DFT results

At the HSE06 hybrid DFT level, SrCaMgAs2 (Cmc21) shows a calculated E_gap of 1.5 eV.